Simulation summary

At the TM level, $\mathrm{La_{Y}}$ (next to 3 As and 3 Te) in Y$_{3}$AsTe$_{2}$ in P$\bar{3}$m1 (1 in 12) (remark: doubtful: it includes the strain energy of another functional's geometry) shows a substitution energy of -0.2 eV.
According to HSE06 hybrid DFT, In substituting for Tl in BaTl2S2 in R-3m (1 in 14) (remark: doubtful: it includes the strain energy of another functional's geometry) has a substitution energy of 0.2 eV.
At the PET-OMat-S+D3(BJ) (machine-learned potential) level, $\mathrm{Te_{Se}}$ (site 4 of 7) in HfSn$_{3}$SSe$_{7}$ in P3m1 (1 in 21) shows a substitution energy of 0.6 eV.
At the DFT-LDA level, Fe substituting for Mo in β-MoB2 in R-3m (1 in 8) (remark: doubtful: it includes the strain energy of another functional's geometry) shows a substitution energy of 1.3 eV.